LAK on r²SCAN geometries run on InGaZnO4 in the amorphous state, O atom (bonded to 3 In and 1 Ga; 3.07 Å from the defect) at an O vacancy holding two H (charge 0; as one H on metal and a hydroxyl; the missing O was bonded to 3 In; nearest metals In at 2.0 Å, In at 2.2 Å, In at 2.3 Å, Zn at 3.0 Å and In at 3.2 Å) (remark: such values missed their lab check; a learned potential made the glass; includes a lasting rearrangement of the glass) finished: C_Q(¹⁷O) = 2.73 MHz
one-shot HSE06 on r²SCAN+rVV10 orbitals and geometries run on free-standing (110)-cut membrane of rutile-structured TiO2 (P42/mnm) comprising 6 cationic layers, 2×1 cell, bare, doped with 2 La for Ti and 1 O vacancy per 38 Å² cell, dopants in the outermost cation layer (remark: not checked against measurements; one-shot gaps come out too wide in this compound; the k-mesh can miss a band edge) finished: EA (surface nearest the dopants) = 4.15 eV, EA (far face) = 4.37 eV, calculated E_gap (counting any surface states) = 4.0 eV
optB86b-vdW on r²SCAN geometries run on cubic intermetallic Mo3Al (space group Pm-3n, no. 223), Sc substitutional on Al (ScAl) (remark: not checked against measurements) finished: solution energy of Sc relative to bulk Sc and bulk Al = 1.60 eV
rev-vdW-DF2 run on Al(C2H5)F2 on Al-terminated ZrAl3(110) with the ZrAl₃-type (D0₂₃) structure finished: ΔE_ZPE upon adsorption = 0 eV, sum of net atomic Bader charges over the adsorbate = -1.05 e, ΔΦ upon adsorption (1 adsorbate per 1.47 nm²) = 0.12 eV, highest unscaled harmonic adsorbate frequency ω_max = 2961 cm⁻¹
r²SCAN molecular dynamics run on clean Si(100)-p(2×2) (buckled dimers) + 13.5 F/nm², one impact of a neutral 15 eV Ar atom, incident along the normal, on a line that passes 0.72 Å from F 1.0 Å above the top and 1.81 Å from Si 0.2 Å below the top, slab at 0 K, depths below the host's highest atom, negative above it (remark: one trajectory, not a mean) finished: ΔE_pot at 1.3 fs = -0.01 eV, ΔE_pot at 8.9 fs = 0.10 eV, ΔE_pot at 16.7 fs = 1.38 eV, ΔE_pot at 25.5 fs = 5.68 eV, ΔE_pot at 39.7 fs = 3.90 eV, ΔE_pot at 55.8 fs = 6.55 eV
r²SCAN+rVV10 run on w-Al0.67Sc0.33N(0001) capacitor (Pd(110) electrodes, shorted, V = 0), 8 cation planes thick, ordered alloy with zigzag chains of the rarer cation, fcc Pd strained to fit the film, abrupt single-domain model (remark: the same calculation in HSE06 missed its lab check; the electrode is strained by up to 5.6%; an electrode reconstructed) finished: φBn at the interface where P points from the electrode into the film = 2.20 eV, electron Schottky barrier height with polarization pointing toward the interface = 1.43 eV, hole SBH at the interface on the tail side of the polarization vector = 0.83 eV, hole injection barrier at the electrode to which the polarization points = 1.61 eV
DFT-PBEsol run on polar Pca2₁ HfO2 with cation-site fractions of 6.25% Ba and 12.5% Ta, stress-free, one quasi-random Hf26Ta4Ba2O64 cell, single domain, axis 1 the long one and 3 along the polarization as counted from fluorite (remark: not checked against measurements) finished: d33 = -1.8 pm/V, d31 = -4.7 pm/V, d32 = -3.4 pm/V, d15 = -4.2 pm/V, d24 = 6.4 pm/V, effective piezoelectric coefficient d33,f of a clamped film along c = -4.36 pm/V
DFT-PBEsol run on (101)-oriented alpha-cristobalite SiO2 with 4.9 Q3 Si-OH surface sites per nm², band of the symmetric C-H stretch of CH3 bonded to N (2 modes per cell) at the reacting site after the step O-SiMe3* + Sn(NMe2)4 → O-Sn(NMe2)3* + SiMe3(NMe2) (earlier: SiMe3(NMe2) binds at O-H and loses NMe2 as HNMe2), 1.6 nm² cell (remark: not checked against measurements; the product may have lower forms; rough, from few k-points) finished: infrared band strength per cell, summed over the two in-plane axes = 51 km/mol
DFT-HSE06 run on an O vacancy with added H and F near the interface of Si4O5N2 on Si(001), 0.3 Å into the amorphous Si4O5N2 from interface 1 (remark: one site in one model; one charge is only metastable; its depth differs with its charge; this method missed its lab check) finished: Et − Ev (+2/+1), Si = -0.25 eV, Et − Ev (+2/0), Si = -0.75 eV, Et − Ev (+1/0), Si = -1.24 eV
ωB97M-V/SMD//B3LYP-D4 run on the aqueous cleavage of the Si-N bond of Si(SiH3)3-NHSiH3 (a cluster model of silicon-rich nitride) by F⁻, 3 further explicit waters, etchant at 1 mol/L, associative path (remark: this method missed its lab check; the vibrations don't confirm a saddle; ωB97M-V's Si-N barriers are far below those from measured etch rates) finished: Gibbs free energy of activation ΔG‡ at 25 °C for the greatest climb from the reactants or any previously reached minimum = 74.0 kJ mol⁻¹, log10(k_Eyring/s⁻¹) per bond at 25 °C with 1 mol/L etchant = -0.2, common logarithm of the per-bond second-order rate constant k2 in L mol⁻¹ s⁻¹ (Eyring theory, 25 °C, infinite dilution) = -0.2
HISS run on Sn on Ga's site with added H near the interface of amorphous SiO2 on β-Ga2O3(-201), 2.6 Å into the β-Ga2O3 from interface 1 (remark: one site in one model; shallow levels aren't counted; includes a wider rearrangement of the stack) finished: stable charge state q for EF at valence-band maximum of β-Ga2O3 = 2 e, equilibrium charge state for EF at EC of β-Ga2O3 = 0.00 e
harmonic transition-state theory on RPBE//rev-vdW-DF2 run on the reaction SiCl3N(C(CH3)(NCH3))(CH3)* → SiCl2N(C(CH3)(NCH3))(CH3)* + Cl* on Ni/Si-terminated NiSi(010) (axes b < a < c) (remark: may include a sideways shift of the top layer, which this method favours; the saddle is mainly another motion than the bond's breaking) finished: log10 of the fraction of gas-phase collisions with the surface that lead to reaction at 300 °C = -16.6
B3LYP-D4/C-PCM with 12 explicit outer waters run on [TeO2(C2H3O2)(OH)3]²⁻ dissolved in water, octahedral, singlet, ligand bound by 1 carboxyl O; ligand, in any protonation state: acetate finished: average Te–O(carboxyl) bond length = 2.198 Å, d_avg(Te=O) = 1.880 Å, average tellurium–hydroxide bond distance = 2.002 Å, nHB donated to outer-shell waters = 2, number of H-bonds accepted by the solute from the outer waters = 9
DFT-r2SCAN run on a Ga vacancy near the interface of pseudomorphic Al0.5Ga0.5N on GaN(0001), 4.1 Å into the Al0.5Ga0.5N from interface 1, the Ga face, (0001), of GaN against Al0.5Ga0.5N, at a site bonded to 4 N (remark: one site in one model; the defect moves or rebonds away from this site; a broken-symmetry spin state; the same calculation in HSE06 missed its lab check) finished: U_eff (q = +2) = -1.04 eV, U_eff (q = +1) = 0.62 eV
PBE0-D3(BJ)//ωB97X-D3(BJ) (ωB97X-V for some structures) run on gas-phase silylation Ru(Me-amd)2(CO)2 + SiH2Cl2 → Ru(Me-amd)(SiHCl2)(CO)2 + HMe-amd, HMe-amd: N,N'-dimethylacetamidine, Me-amd: N,N'-dimethylacetamidinate (remark: not checked against measurements) finished: H(products) − H(reactants) at 298 K = -34.1 kJ mol⁻¹
DD-RSH-CAM run on cubic ordered ZnSe0.25S0.75 (space group P-43m, no. 215), interstitial Si (Si_i), an ordered alloy (remark: a lower state may be missing; a charge may not be stable; the guest may have taken a host atom's site; this method missed its lab check) finished: (-2/-1) CTL above the VBM = 3.29 eV, (-2/-1) CTL below the CBM = 0.42 eV
r²SCAN+rVV10 + harmonic transition-state theory on rescaled r²SCAN geometries and vibrations run on cubic Au (space group Fm-3m, no. 225), F diffusing interstitially, under 1 bar of F2, as if the solution stayed dilute and no compound formed (remark: not checked against measurements) finished: log10 permeability in atoms/(m·s) at 100 °C = 15.4, log10 permeability in atoms/(m·s) at 400 °C = 16.8, log10 permeability in atoms/(m·s) at 800 °C = 17.5
optB88-vdW//rev-vdW-DF2 run on surface step N2H4* + I* → NH2NH* + HI* on the (111) face of copper (remark: the same calculation in rev-vdW-DF2 missed its lab check; the path's real top is probably higher; a lower minimum lies just before the saddle; only an estimate, as no saddle converged) finished: activation energy relative to the separately adsorbed reactants = 1.74 eV
r²SCAN+rVV10 + transition-state theory with a kT/h prefactor run on near-interface oxygen vacancy in a-La2O3/a-SiO2, 1.2 Å into the amorphous SiO2 from interface 1, total charge 0, reaction: Si-Si + H2O → Si-OH + H-Si (remark: one path at one site in one model; a route with other bond changes is lower; not checked against measurements) finished: zero-point-corrected log10 of the reverse reaction rate in s⁻¹ at 125 °C = -25.5, zero-point-corrected log10 of the reverse reaction rate in s⁻¹ at 400 °C = -9.6
RPBE//rev-vdW-DF2 run on reaction Al(CH3)2Cl* → Al(CH3)Cl* + CH3* on Al-terminated γ-TiAl(110) precovered with 7.3 Br per nm², 1.37 nm² cell (remark: the surface itself rearranges; the layer has a lower arrangement that the search missed; the barrier may be too high, as the path starts above the reactants' lowest state; may include a further rebuilding of the surface) finished: energy barrier for the surface reaction from the adsorbed initial state = 1.37 eV
rev-vdW-DF2 run on Hf(NH3)Cp adsorbed on Hf/N-terminated HfN(100) (remark: this method missed its lab check; some starts fell apart, so it may be short-lived) finished: formation energy relative to Hf(s), CH4(g), NH3(g) and H2(g) = 4.39 eV
r²SCAN+rVV10//rev-vdW-DF2 run on the reaction HCOOH* → CHOH* + O* on Mo(110) precovered with 1.7 (CH3)3CN per nm², 1.75 nm² cell (remark: not checked against measurements) finished: ΔEr (each adsorbed species calculated separately) = -1.32 eV
DFT-r2SCAN run on hexagonal vanadium aluminum carbide (V2AlC) (space group P6_3/mmc, no. 194), Ag diffusion by exchange with a vacancy, on Al's site, paired with a vacancy of Al (remark: this method missed its lab check; diffusion in real samples may be far faster) finished: activation energy for diffusion including the vacancy formation energy relative to bulk aluminum = 3.89 eV
DFT-r2SCAN run on Σ3 (112) symmetric tilt grain boundary about [1-10] in f.c.c. Ir, pulled along its normal at 0 K with the lateral lattice held, 32-site bicrystal 2.7 Å across at its narrowest with boundaries 13 Å apart, 450 eV cutoff, strain counted from the clean bicrystal's length, tension positive (remark: not fully relaxed) finished: normal component of stress at 15% extension = 24.9 GPa, normal component of stress at 18% extension = 23.5 GPa, normal component of stress at 21% extension = 25.0 GPa
r²SCAN with semicore states run on amorphous In-Ga oxide (In:Ga = 2:1), O atom (bonded to 3 In at 2.07 to 2.11 Å), defect-free, quenched sample 6 (remark: such values missed their lab check; a learned potential made the glass) finished: C_Q(¹⁷O) = 2.82 MHz
r²SCAN with HSE06 band edges run on monoclinic Al7BN8 (space group Cm, no. 8), Fe substitutional on B (FeB), an ordered alloy (remark: less sure for a partly filled d or f shell; a charge may not be stable; the host's gap may be too narrow; this method missed its lab check) finished: (+1/+2) CTL above the VBM = 0.15 eV, (+1/+2) CTL below the CBM = 4.94 eV
r²SCAN-D4/SMD//B3LYP-D4 run on process HF + Si(NH2)3(NHSi(OH)3) → Si(NH2)4 + SiF(OH)3 in the aqueous phase, undissociated molecules at 1 mol/L in pure water, no explicit solvent (remark: checked against only a few measurements; the continuum hydrates HF too weakly) finished: Gibbs free energy of reaction at 25 °C = -67.9 kJ mol⁻¹
LAK on r²SCAN geometries run on amorphous In-Ga-O with In:Ga = 1:1, O atom (bonded to 2 In and 1 Ga at 1.93 to 2.11 Å), defect-free, quenched sample 7 (remark: such values missed their lab check; a learned potential made the glass) finished: C_Q(¹⁷O) = 4.68 MHz
PBEsol ΔSCF on r²SCAN geometries run on gallium arsenide (GaAs), vacancy-Mg pair (VAs–MgGa), charge -2, atom: As with 3 Ga at 2.42 to 2.43 Å and 1 Mg at 2.61 Å, 2.6 Å from the defect (remark: such values missed their lab check; one k-point can split like atoms by about 0.3 eV) finished: As 3d BE shift vs. pristine crystal = -0.83 eV
ωB97M-V/C-PCM//B3LYP-D4 run on wet-etch reaction in which aqueous OH⁻ breaks the Ge-Ge bond of germanium modeled as a GeH2(GeH3)-GeH3 cluster, no further explicit waters, etchant at 1 mol/L, associative path (remark: this method missed its lab check; with so few waters the barrier may be far off; ωB97M-V's barriers for Ge and SiGe are far above those from measured etch rates) finished: Gibbs free energy of activation ΔG‡ at 25 °C for the greatest climb from the reactants or any previously reached minimum = 50.7 kJ mol⁻¹, log10(k_Eyring/s⁻¹) per bond at 25 °C with 1 mol/L etchant = 3.9
optB88-vdW//rev-vdW-DF2 run on the reaction Ru(Me-amd)2(CO)2* → Ru(Me-amd)(CO)2* + Me-amd* on Al-terminated RuAl(100) precovered with 1.9 CH3CH(CH2)CH3 per nm², 1.61 nm² cell, Me-amd: N,N'-dimethylacetamidinate (remark: the same calculation in rev-vdW-DF2 missed its lab check on clean surfaces' barriers; the barrier may be far too high, as the path may not begin at the reactant's lowest pose; the clean surface was searched harder than the layer; DFT didn't follow the whole path; the clean surface's value is doubtful; it binds differently on the clean surface) finished: TS energy shift, covered minus clean surface, gas-referenced = -0.56 eV
r²SCAN+rVV10 run on initially clean rutile GeO2(110) with 5.6 adsorbed HF molecules per nm², 1.07 nm² cell (remark: sensitive to the slab's thickness) finished: broken back-bond count per simulation cell = 0